Simulation summary

r²SCAN predicts that a thin (100)-oriented layer of ZrCo2P2 (~7 Å thick, indexed on the ordered crystal's axes, outermost Co replaced by Mn) has a density of states within about 0.2 eV of the Fermi energy of 0.726 states/eV per atom, a spin polarization near the Fermi level of -8.31 % and a largest on-site spin moment of 3.393 μB.
LDA gives Cs2BiF6 (10-10) (No. 164) (11.2 Å thick film) (remark: doubtful: the average over energy may be far from the value at the Fermi level itself, and can even change the other way) a density of states within about 0.2 eV of the Fermi energy of 0.556 states/eV per atom.